Calculated properties

formula  space group  theory  result
TlCdHfF7  Cmcm  r²SCAN+SOC  magnitude of the valence-band spin splitting 0.00 meV; linear-in-k valence-band spin-splitting parameter 0.00 eV Å; conduction-band spin splitting 0.00 meV; conduction-band spin-splitting constant α 0.00 eV Å
La2Ni9Zn  Cmmm  r2SCAN meta-GGA  electronic density of states at the Fermi level N(EF) 0.71 per eV per atom